Compound	Symmetry	Method	Average volume per atom [Å3/atom]
orthorhombic Pd$_3$Pt	No. 25	r2SCAN+SOC	15.1
In3BP3Sb	Amm2	PET-OMat-S (machine-learned potential)	24.3